Relaxed structures from a DFT study of a regular O atom near the interface of amorphous SiO2 on β-Ga2O3(-201)

They can include metastable forms and reference structures, such as a clean host or a free molecule. Learned potentials proposed many of the starting structures, and made any amorphous part.

A reaction's end (Ga60HO156Si33, charge +1), relaxed in r2SCAN:
250
Lattice="10.5862 0 0 0.3246 10.5813 0 0 0 27.0751" pbc="T T T"
Ga 4.109 6.843 0.298
Ga 8.011 0.6 0.368
Ga 10.285 2.894 0.623
Ga 1.777 4.771 0.677
O 9.8 1.113 0.836
O 3.529 5.174 0.854
O 5.837 7.181 0.894
O 8.069 9.401 0.895
O 8.986 6.539 1.043
O 1.441 3.041 1.127
O 2.083 0.337 1.22
Ga 6.394 8.846 1.303
O 10.778 8.888 1.259
O 6.965 1.644 1.419
O 3.052 8.008 1.382
O 4.136 2.387 1.475
O 6.313 4.483 1.455
O 5.155 10.12 1.515
O 9.098 3.858 1.576
O 0.858 5.98 1.692
Ga 4.577 4.097 2.21
Ga 0.175 0.083 2.266
Ga 5.337 1.219 2.333
Ga 7.464 3.245 2.297
Ga 6.602 6.115 2.316
Ga 9.053 8.464 2.265
Ga 2.496 2.1 2.401
Ga 1.494 7.555 2.42
Ga 3.543 9.616 2.403
Ga 9.718 5.464 2.521
O 7.218 8.003 2.972
O 0.817 1.52 3.315
O 1.729 9.319 3.326
O 9.549 10.058 3.261
O 3.007 3.679 3.411
O 7.977 5.319 3.434
O 5.106 5.685 3.395
O 10.061 7.292 3.412
O 3.513 0.748 3.457
O 5.805 2.882 3.455
O 6.379 0.111 3.647
O 8.546 2.29 3.667
O 0.145 4.393 3.745
O 4.55 8.552 3.678
O 2.332 6.549 3.795
Ga 8.055 0.608 4.155
Ga 10.254 2.684 4.177
Ga 1.865 4.825 4.218
Ga 4.061 6.882 4.25
Ga 6.213 9.049 4.246
Ga 1.572 9.421 5.214
Ga 3.447 0.936 5.295
Ga 5.623 3.088 5.256
Ga 7.802 5.228 5.264
Ga 9.959 7.328 5.274
O 5.12 1.422 5.891
O 7.306 3.568 5.878
O 9.48 5.662 5.902
O 1.046 7.779 5.867
O 3.239 9.847 5.859
O 0.087 0.033 6.018
O 7.918 0.72 6.046
O 6.622 6.418 6.031
O 8.753 8.528 5.984
O 2.302 2.14 6.092
O 10.14 2.798 6.056
O 4.469 4.255 6.089
O 1.711 4.917 6.094
O 3.872 7.036 6.103
O 6.033 9.172 6.079
Ga 8.349 2.44 7.032
Ga 9.424 10.042 7.028
Ga 6.123 0.373 7.119
Ga 0.738 1.552 7.07
Ga 2.93 3.667 7.112
Ga 10.567 4.539 7.063
Ga 5.071 5.807 7.076
Ga 2.107 6.674 7.077
Ga 7.221 7.953 7.076
Ga 4.257 8.81 7.12
O 9.529 1.214 8.087
O 9.023 3.928 8.117
O 3.298 5.413 8.12
O 0.566 6.075 8.132
O 5.469 7.548 8.099
O 2.712 8.199 8.12
O 7.631 9.691 8.08
O 4.888 10.362 8.13
O 6.82 1.892 8.178
O 1.147 3.311 8.154
O 1.73 0.498 8.335
O 6.122 4.753 8.312
O 8.282 6.877 8.285
O 10.432 8.968 8.271
O 3.946 2.632 8.42
Ga 7.848 5.171 8.682
Ga 9.986 7.287 8.83
Ga 5.633 3.083 8.938
Ga 1.543 9.4 8.852
Ga 3.407 0.949 8.982
Ga 9.356 1.331 9.925
Ga 7.411 9.845 9.937
Ga 0.985 3.4 10.018
Ga 3.124 5.519 9.961
Ga 5.277 7.646 9.955
O 6.998 8.101 10.418
O 9.137 10.25 10.425
O 4.81 5.948 10.513
O 0.418 1.764 10.592
O 2.651 3.872 10.649
H 6.995 4.363 10.617
O 7.763 5.037 10.62
O 2.028 6.773 10.743
O 9.798 7.282 10.692
O 4.207 8.915 10.676
O 1.323 9.422 10.697
O 5.977 0.417 10.814
O 3.132 1.143 10.8
O 5.818 3.388 10.811
O 10.405 4.559 10.933
O 8.352 2.29 11.297
Ga 7.989 7.099 11.63
Ga 10.225 9.172 11.603
Ga 0.522 6.172 11.682
Ga 2.715 8.365 11.728
Ga 1.475 0.662 11.896
Ga 4.67 10.472 11.931
Ga 6.439 1.889 11.996
Ga 8.872 4.105 11.996
Ga 5.514 4.952 12.007
Ga 3.432 2.791 12.093
O 8.671 8.659 12.505
O 6.369 6.472 12.591
O 10.38 0.147 12.657
O 4.752 1.645 12.748
O 2.956 9.993 12.689
O 0.7 7.842 12.822
O 8.911 5.919 12.904
Ga 9.131 1.388 12.96
O 1.867 2.267 12.981
O 4.06 4.404 12.98
O 1.383 5.15 13.042
O 3.667 7.255 12.97
O 6.896 3.693 13.189
O 5.706 9.39 13.166
O 7.467 0.757 13.348
O 9.671 3.091 13.405
Ga 7.477 9.529 13.559
Ga 3.001 5.766 13.731
Ga 5.381 7.659 13.712
Ga 0.828 3.535 13.798
Si 8.38 6.541 14.413
O 7.355 7.824 14.505
Si 0.534 7.866 14.452
Si 6.938 3.847 14.851
O 0.833 9.357 14.946
O 9.759 7.176 15.011
O 1.653 6.836 15.052
O 7.768 5.23 15.159
O 4.778 7.231 15.37
O 7.611 2.526 15.517
O 5.459 3.976 15.536
O 0.708 4.192 15.499
O 9.216 0.369 15.602
O 3.104 5.163 15.734
Si 1.466 5.497 16.014
Si 0.446 10.42 16.102
O 1.097 1.132 16.292
Si 8.063 1.243 16.39
O 3.188 2.767 16.409
Si 4.139 4.066 16.45
Si 4.806 8.009 16.752
O 3.858 9.35 16.832
O 6.815 0.322 16.87
O 6.335 8.457 17.127
Si 2.071 1.991 17.297
O 0.886 6.002 17.394
O 0.473 9.525 17.435
O 8.868 1.705 17.699
O 4.436 4.524 17.977
O 4.195 7.095 17.96
Si 6.712 9.768 17.992
O 2.977 1.039 18.208
O 8.076 4.142 18.163
O 1.259 2.956 18.321
Si 3.768 10.094 18.286
O 9.082 6.443 18.711
Si 4.822 5.886 18.818
O 6.423 6.108 18.788
Si 10.698 6.292 18.794
O 5.324 10.109 18.813
Si 8.41 2.722 18.854
Si 0.954 9.208 18.953
O 7.962 9.514 18.998
Si 7.852 5.456 19.092
O 2.548 9.424 19.14
O 0.692 7.671 19.347
O 7.032 2.2 19.536
Si 0.579 3.442 19.728
O 0.484 5.056 19.742
O 9.675 2.817 19.849
O 10.512 10.123 19.824
O 4.261 5.909 20.331
Si 8.966 9.799 20.255
O 7.851 4.96 20.628
Si 6.897 1.558 21.032
O 8.055 0.451 21.092
O 1.373 3.057 21.055
O 5.442 0.891 21.242
O 9.075 8.558 21.293
O 3.276 10.299 21.709
Si 4.355 5.598 21.94
Si 7.259 4.348 22.014
Si 4.104 0.826 22.149
O 7.284 2.73 22.07
O 3.515 2.31 22.181
O 5.696 4.724 22.159
Si 2.305 3.346 22.341
O 2.99 4.809 22.34
O 0.86 8.799 22.526
Si 9.798 8.663 22.75
Si 2.139 9.786 22.813
O 4.493 6.886 22.917
O 8.237 4.92 23.155
O 1.166 0.59 23.306
O 9.254 10.015 23.482
O 9.294 7.351 23.559
O 4.548 0.505 23.669
O 1.437 3.107 23.715
O 3.049 9.196 24.009
Si 8.249 6.221 24.117
O 6.712 6.638 24.255
Si 0.898 1.732 24.393
Si 5.202 7.181 24.379
Si 4.391 9.898 24.632
O 9.905 1.611 24.744
O 5.509 8.761 24.662
Si 8.982 0.245 24.878
O 8.717 5.794 25.589
O 4.261 6.666 25.575
O 7.664 0.716 25.657
O 1.647 1.44 25.82
O 9.927 9.699 25.893
O 4.074 10.492 26.108
O 0.239 7.228 26.294
O 1.806 9.379 26.327
Si 2.254 0.179 26.657
O 10.723 4.635 26.7
Si 9.791 6.039 26.744
Si 0.373 8.781 26.677

A reaction's end (Ga60HO156Si33, charge +1), relaxed in HSE06:
250
Lattice="10.5862 0 0 0.3246 10.5813 0 0 0 27.0751" pbc="T T T"
Ga 4.11 6.849 0.313
Ga 8.007 0.613 0.354
Ga 10.275 2.914 0.633
Ga 1.768 4.782 0.678
O 9.785 1.137 0.834
O 3.516 5.184 0.852
O 5.831 7.195 0.91
O 8.06 9.421 0.892
O 8.983 6.555 1.039
O 1.432 3.054 1.122
O 2.067 0.345 1.217
Ga 6.391 8.858 1.302
O 10.77 8.904 1.258
O 6.954 1.656 1.397
O 3.046 8.02 1.38
O 4.124 2.399 1.474
O 6.303 4.496 1.458
O 5.15 10.127 1.517
O 9.083 3.879 1.572
O 0.845 5.998 1.68
Ga 4.567 4.107 2.202
Ga 0.161 0.104 2.261
Ga 5.329 1.232 2.312
Ga 7.451 3.252 2.276
Ga 6.592 6.124 2.322
Ga 9.044 8.487 2.264
Ga 2.484 2.117 2.398
Ga 1.486 7.57 2.409
Ga 3.533 9.63 2.396
Ga 9.702 5.484 2.516
O 7.212 8.03 2.966
O 0.795 1.544 3.304
O 1.717 9.332 3.317
O 9.537 10.08 3.251
O 3.493 0.761 3.445
O 5.796 2.892 3.44
O 2.991 3.697 3.395
O 7.968 5.352 3.438
O 5.089 5.7 3.38
O 10.05 7.31 3.401
O 6.37 0.132 3.631
O 8.535 2.305 3.65
O 0.134 4.407 3.728
O 4.54 8.566 3.669
O 2.322 6.561 3.78
Ga 8.041 0.629 4.144
Ga 10.235 2.707 4.171
Ga 1.851 4.841 4.203
Ga 4.049 6.898 4.232
Ga 6.201 9.072 4.229
Ga 5.62 3.09 5.24
Ga 1.567 9.43 5.198
Ga 3.442 0.944 5.28
Ga 7.795 5.235 5.269
Ga 9.959 7.327 5.259
O 1.041 7.791 5.847
O 3.231 9.858 5.838
O 5.114 1.427 5.869
O 7.299 3.572 5.86
O 9.476 5.667 5.886
O 0.088 0.039 6.009
O 7.916 0.726 6.032
O 6.611 6.424 6.015
O 8.761 8.518 5.984
O 2.293 2.142 6.073
O 10.117 2.817 6.052
O 4.472 4.259 6.075
O 1.698 4.924 6.073
O 3.869 7.044 6.083
O 6.042 9.18 6.057
Ga 0.73 1.563 7.045
Ga 8.329 2.468 7.039
Ga 2.101 6.683 7.045
Ga 9.422 10.044 6.998
Ga 6.12 0.373 7.095
Ga 2.921 3.679 7.073
Ga 10.533 4.556 7.07
Ga 5.073 5.811 7.059
Ga 7.226 7.937 7.059
Ga 4.253 8.817 7.085
O 7.64 9.686 8.047
O 9.521 1.228 8.06
O 1.132 3.319 8.116
O 8.978 3.958 8.147
O 3.287 5.427 8.077
O 0.562 6.093 8.105
O 5.466 7.577 8.064
O 2.704 8.214 8.093
O 4.876 10.369 8.093
O 6.802 1.893 8.156
O 1.716 0.514 8.335
O 6.112 4.762 8.309
O 8.268 6.849 8.286
O 10.422 8.98 8.265
O 3.936 2.636 8.379
Ga 9.968 7.29 8.803
Ga 1.537 9.405 8.841
Ga 3.406 0.958 8.948
Ga 5.622 3.098 8.91
Ga 7.803 5.171 8.851
Ga 9.374 1.338 9.88
Ga 3.11 5.56 9.905
Ga 5.271 7.718 9.906
Ga 7.458 9.785 9.89
Ga 1.014 3.411 9.965
O 4.796 6.018 10.409
O 6.994 8.088 10.406
O 9.135 10.284 10.428
O 0.402 1.811 10.585
O 2.664 3.907 10.58
O 5.949 0.318 10.716
O 7.71 5.201 10.745
O 2.055 6.814 10.725
O 9.842 7.315 10.67
O 4.191 8.941 10.675
O 1.327 9.454 10.691
O 3.162 1.166 10.779
O 5.69 3.285 10.797
O 10.454 4.62 10.831
O 8.308 2.327 11.221
Ga 0.552 6.222 11.647
Ga 7.989 7.028 11.594
Ga 10.23 9.184 11.594
Ga 5.647 4.994 11.711
Ga 2.713 8.386 11.735
Ga 6.455 1.752 11.761
Ga 8.923 4.169 11.795
Ga 1.486 0.702 11.887
Ga 4.663 10.451 11.936
Ga 3.515 2.812 11.975
O 8.668 8.634 12.454
O 10.378 0.193 12.632
O 6.364 6.442 12.599
O 4.831 1.652 12.714
O 2.954 10.026 12.68
O 4.18 4.43 12.825
O 0.714 7.865 12.815
Ga 9.115 1.434 12.883
O 1.919 2.322 12.905
O 8.931 5.902 12.933
O 1.427 5.165 12.973
O 3.665 7.278 12.981
O 7.475 0.749 13.25
O 5.711 9.375 13.154
O 9.648 3.154 13.259
H 5.79 3.058 13.546
O 6.634 3.566 13.55
Ga 7.489 9.511 13.503
Ga 3.078 5.707 13.619
Ga 0.823 3.56 13.699
Ga 5.398 7.632 13.707
Si 8.404 6.544 14.405
Si 0.552 7.866 14.447
O 7.373 7.818 14.482
O 0.835 9.362 14.942
O 1.66 6.826 15.029
O 9.771 7.197 15.006
Si 6.959 3.872 15.162
O 7.809 5.247 15.219
O 0.711 4.19 15.405
O 4.812 7.238 15.382
O 9.219 0.35 15.678
O 7.683 2.538 15.703
O 3.11 5.134 15.72
O 5.501 3.992 15.853
Si 1.466 5.48 15.954
Si 0.458 10.394 16.123
O 1.11 1.098 16.326
Si 8.103 1.205 16.517
O 3.166 2.767 16.49
Si 4.074 4.086 16.584
Si 4.836 8.009 16.762
O 3.886 9.347 16.847
O 6.824 0.32 16.956
O 6.362 8.45 17.149
O 0.864 5.934 17.348
Si 2.064 1.947 17.351
O 0.494 9.483 17.437
O 8.907 1.624 17.836
O 4.228 7.116 17.984
Si 6.713 9.742 18.045
O 4.266 4.557 18.115
O 2.984 0.999 18.246
O 8.105 4.086 18.195
Si 3.774 10.055 18.314
O 1.228 2.886 18.368
O 9.076 6.394 18.699
O 6.408 6.019 18.777
Si 10.695 6.245 18.753
Si 8.432 2.69 18.938
Si 4.8 5.91 18.876
O 5.321 10.063 18.858
Si 0.959 9.16 18.954
Si 7.852 5.412 19.102
O 7.953 9.479 19.053
O 2.549 9.379 19.153
O 0.695 7.618 19.307
O 7.036 2.204 19.599
O 0.496 5.032 19.719
Si 0.586 3.425 19.767
O 10.518 10.069 19.827
O 9.683 2.817 19.941
Si 8.976 9.777 20.285
O 4.286 5.995 20.396
O 7.849 4.941 20.643
O 8.084 0.447 21.111
Si 6.915 1.545 21.085
O 1.404 3.078 21.082
O 5.469 0.867 21.289
O 9.088 8.545 21.325
O 3.298 10.294 21.729
Si 7.266 4.342 22.038
Si 4.376 5.619 21.984
O 7.288 2.725 22.118
Si 4.119 0.822 22.175
O 3.538 2.309 22.188
O 5.709 4.731 22.181
Si 2.338 3.352 22.364
O 3.021 4.813 22.369
O 0.88 8.8 22.543
Si 9.823 8.654 22.772
Si 2.157 9.787 22.827
O 4.514 6.898 22.96
O 8.245 4.93 23.165
O 1.187 0.594 23.306
O 9.273 10.004 23.495
O 9.328 7.342 23.579
O 4.547 0.514 23.699
O 1.465 3.107 23.73
O 3.061 9.198 24.024
Si 8.268 6.226 24.13
O 6.742 6.672 24.267
Si 0.911 1.732 24.391
Si 5.229 7.196 24.412
O 9.917 1.614 24.723
O 5.517 8.776 24.698
Si 4.393 9.904 24.655
Si 8.992 0.256 24.875
O 7.675 0.738 25.642
O 8.723 5.79 25.599
O 4.292 6.669 25.597
O 1.643 1.44 25.82
O 9.923 9.724 25.908
O 4.064 10.499 26.124
O 0.227 7.246 26.293
O 1.796 9.386 26.326
Si 2.242 0.183 26.661
O 10.721 4.648 26.704
Si 0.364 8.794 26.681
Si 9.793 6.05 26.753

A reaction's end (Ga60HO156Si33, charge +1), relaxed in HSE06:
250
Lattice="10.5862 0 0 0.3246 10.5813 0 0 0 27.0751" pbc="T T T"
Ga 4.105 6.843 0.3
Ga 7.994 0.609 0.364
Ga 10.26 2.91 0.657
Ga 1.753 4.779 0.693
O 9.775 1.131 0.843
O 3.504 5.182 0.846
O 5.819 7.191 0.916
O 8.046 9.417 0.906
O 1.424 3.045 1.121
O 8.968 6.548 1.053
O 2.071 0.335 1.215
Ga 6.377 8.854 1.323
O 10.762 8.899 1.271
O 6.943 1.652 1.412
O 3.042 8.011 1.386
O 4.113 2.396 1.49
O 6.288 4.492 1.476
O 5.139 10.125 1.537
O 9.069 3.874 1.595
O 0.832 5.992 1.701
Ga 4.55 4.106 2.215
Ga 0.146 0.097 2.275
Ga 5.318 1.23 2.334
Ga 7.435 3.247 2.298
Ga 6.574 6.121 2.338
Ga 9.03 8.484 2.281
Ga 2.471 2.113 2.408
Ga 1.485 7.564 2.419
Ga 3.521 9.626 2.411
Ga 9.684 5.484 2.539
O 7.192 8.028 2.982
O 0.779 1.544 3.307
O 1.706 9.327 3.329
O 9.521 10.076 3.266
O 2.97 3.7 3.401
O 5.069 5.698 3.394
O 10.026 7.306 3.422
O 3.474 0.761 3.466
O 5.779 2.886 3.461
O 7.948 5.349 3.458
O 6.357 0.127 3.655
O 8.521 2.298 3.669
O 10.705 4.403 3.747
O 4.525 8.563 3.69
O 2.308 6.559 3.8
Ga 8.028 0.623 4.17
Ga 10.22 2.702 4.192
Ga 1.833 4.84 4.225
Ga 4.035 6.894 4.257
Ga 6.184 9.07 4.255
Ga 1.55 9.424 5.217
Ga 3.418 0.944 5.303
Ga 5.597 3.086 5.262
Ga 7.773 5.235 5.292
Ga 9.934 7.331 5.283
O 5.091 1.423 5.896
O 7.277 3.568 5.877
O 9.455 5.668 5.904
O 1.022 7.785 5.866
O 3.214 9.854 5.862
O 0.065 0.036 6.014
O 6.59 6.423 6.042
O 8.733 8.52 6.016
O 7.894 0.727 6.059
O 2.264 2.143 6.093
O 10.095 2.816 6.072
O 4.445 4.253 6.097
O 1.677 4.922 6.098
O 3.849 7.038 6.107
O 6.021 9.18 6.087
Ga 9.401 10.048 7.024
Ga 6.1 0.371 7.126
Ga 0.703 1.559 7.064
Ga 8.306 2.469 7.065
Ga 2.886 3.681 7.1
Ga 10.507 4.554 7.097
Ga 5.05 5.805 7.083
Ga 2.08 6.677 7.075
Ga 7.198 7.943 7.098
Ga 4.235 8.815 7.116
O 9.515 1.216 8.076
O 3.266 5.422 8.113
O 0.535 6.091 8.128
O 5.445 7.569 8.091
O 2.687 8.206 8.114
O 7.608 9.704 8.101
O 4.858 10.37 8.133
O 6.776 1.902 8.183
O 1.089 3.323 8.161
O 8.942 3.967 8.155
O 1.689 0.499 8.344
O 6.08 4.748 8.334
O 8.239 6.853 8.313
O 10.406 8.975 8.273
O 3.887 2.63 8.394
Ga 9.942 7.293 8.819
Ga 5.563 3.085 8.926
Ga 7.772 5.176 8.872
Ga 1.518 9.392 8.859
Ga 3.367 0.952 8.972
Ga 9.46 1.26 9.908
Ga 5.266 7.694 9.939
Ga 0.962 3.425 10.024
Ga 3.115 5.536 9.953
Ga 7.422 9.847 9.961
H 7.593 2.769 10.328
O 6.975 8.122 10.435
O 9.146 10.251 10.444
O 4.805 5.991 10.455
O 0.452 1.77 10.608
O 2.632 3.891 10.619
O 9.821 7.299 10.682
O 4.182 8.927 10.691
O 1.306 9.433 10.704
O 3.169 1.15 10.799
O 5.716 3.22 10.807
O 7.678 5.204 10.766
O 2.031 6.78 10.763
O 6.018 0.378 10.921
O 8.287 2.455 10.922
O 10.383 4.559 10.968
Ga 7.982 7.023 11.578
Ga 10.217 9.167 11.617
Ga 5.724 4.934 11.735
Ga 0.506 6.189 11.678
Ga 2.697 8.366 11.744
Ga 1.479 0.689 11.914
Ga 3.507 2.788 12.018
Ga 8.801 4.138 11.989
Ga 4.647 10.446 11.953
Ga 6.377 1.834 12.133
O 8.654 8.617 12.476
O 6.376 6.436 12.627
O 10.381 0.15 12.676
O 2.928 9.996 12.691
O 4.705 1.582 12.836
O 4.216 4.4 12.798
O 0.686 7.851 12.835
O 1.913 2.297 12.941
O 8.967 5.913 12.939
O 1.425 5.161 13.01
O 3.648 7.263 13.003
O 7 3.588 13.157
O 5.663 9.355 13.19
O 7.511 0.721 13.35
O 9.676 2.992 13.298
Ga 9.247 1.223 13.542
Ga 7.435 9.475 13.484
Ga 3.111 5.653 13.572
Ga 0.823 3.548 13.696
Ga 5.377 7.604 13.717
Si 8.386 6.558 14.394
O 7.356 7.827 14.504
Si 0.529 7.865 14.461
Si 6.963 3.851 14.806
O 9.741 7.215 15.027
O 0.82 9.374 14.951
O 7.774 5.227 15.125
O 1.631 6.863 15.076
O 0.705 4.181 15.407
O 4.826 7.211 15.405
O 9.332 0.564 15.501
O 7.635 2.538 15.514
O 5.478 3.96 15.46
O 3.118 5.136 15.595
Si 1.479 5.476 15.923
Si 0.536 10.457 16.093
O 1.202 1.133 16.29
Si 8.096 1.291 16.411
O 3.234 2.803 16.418
Si 4.169 4.108 16.382
Si 4.862 8.02 16.757
O 3.924 9.369 16.815
O 6.924 0.288 16.862
O 6.395 8.459 17.126
Si 2.153 2.007 17.311
O 0.941 5.88 17.36
O 0.423 9.613 17.435
O 8.924 1.713 17.703
O 4.48 4.6 17.891
O 4.26 7.158 18.006
Si 6.771 9.754 17.999
O 3.08 1.061 18.2
O 8.082 4.112 18.179
O 1.305 2.927 18.336
Si 3.825 10.104 18.267
Si 10.759 6.249 18.738
O 9.14 6.39 18.69
Si 4.869 5.908 18.809
O 6.473 6.104 18.805
O 5.38 10.112 18.801
Si 8.452 2.711 18.88
Si 0.97 9.216 18.921
O 8.002 9.502 19.02
Si 7.895 5.438 19.099
O 2.558 9.465 19.08
O 0.744 7.658 19.222
O 7.088 2.151 19.55
Si 0.631 3.442 19.733
O 0.551 5.053 19.735
O 10.543 10.081 19.846
O 9.726 2.821 19.85
O 4.299 5.874 20.318
Si 8.998 9.771 20.284
O 7.899 4.941 20.633
O 8.093 0.423 21.12
Si 6.936 1.529 21.055
O 1.409 3.051 21.06
O 5.483 0.864 21.269
O 9.104 8.529 21.311
O 3.314 10.265 21.714
Si 4.392 5.577 21.931
Si 7.296 4.334 22.018
O 7.319 2.717 22.07
O 5.736 4.71 22.146
Si 4.132 0.8 22.16
O 3.543 2.282 22.163
Si 2.345 3.325 22.344
O 3.036 4.783 22.335
O 0.885 8.78 22.532
Si 9.828 8.637 22.769
Si 2.164 9.768 22.813
O 4.519 6.862 22.908
O 8.262 4.905 23.165
O 1.198 0.581 23.281
O 9.281 9.982 23.5
O 9.326 7.323 23.567
O 4.548 0.498 23.687
O 1.476 3.085 23.713
O 3.059 9.18 24.015
Si 8.268 6.208 24.125
O 6.734 6.637 24.235
Si 0.927 1.708 24.38
Si 5.223 7.17 24.371
O 5.523 8.752 24.639
Si 4.399 9.879 24.639
O 9.935 1.588 24.719
Si 8.999 0.24 24.881
O 7.684 0.733 25.645
O 8.71 5.795 25.604
O 4.293 6.667 25.576
O 1.673 1.411 25.8
O 9.92 9.708 25.918
O 4.077 10.452 26.119
O 10.806 7.234 26.31
O 1.795 9.367 26.331
Si 2.256 0.159 26.661
O 10.701 4.642 26.722
Si 0.362 8.783 26.696
Si 9.777 6.045 26.766
